Calculated properties

PBEsol run on Al1 Bi1 Co2 Ta2 (I-42d) finished: hole conductivity effective mass (directional harmonic mean) = 0.778 m_0
MACE-MPA-0 (machine-learned potential) run on Pt2VTeSe5 (Cm) finished: ΔHf = -0.42 eV atom⁻¹
HISS run on Ba2 O10 P2 U1 (C2/m) finished: calculated minimum direct band gap = 5.589 eV
SOGGA11 run on Mo2 Ni1 Ru1 Si2 (R3m) finished: magnetic moment = 0.00 μ_B/atom